Calculated properties

r²SCAN gives Sr2PbC3O9 in C2 (remark: doubtful: the cell and its end members may not have kept one structure) an energy of mixing from PbCO3 and SrCO3 in the R32 structure of -5.399 meV/atom.